Simulation summary

CrRu3B8 in Pmm2, spin-orbit: if heavy by anisotropic Eliashberg theory in r2SCAN → anisotropic Eliashberg T_c (r2SCAN, with any spin-orbit correction) 0.0 K
AsCdP in I212121, temperature: 300 by Boltzmann equation in PET-MAD, on a structure that the potential relaxed and DFT didn't → relative weight of the Wigner coherence term in κ_lat at 300 K (BTE with an ML interatomic potential) 2.01 %, 4-phonon scattering normalised by total scattering for heat-transporting modes at 300 K (phonon Boltzmann equation, MLFF) 7.5 %, phonon MFP at 50% of cumulative κ_L at 300 K from the Boltzmann transport equation with an MLIP 49.1 nm, a-axis lattice thermal conductivity at 300 K (BTE, machine-learned potential) 2.72 W m⁻¹ K⁻¹, lattice thermal conductivity along the b axis at 300 K from the Boltzmann transport equation with a machine-learning potential 3.17 W m⁻¹ K⁻¹, c-axis lattice thermal conductivity at 300 K from the Boltzmann transport equation with a machine-learned potential 4.85 W m⁻¹ K⁻¹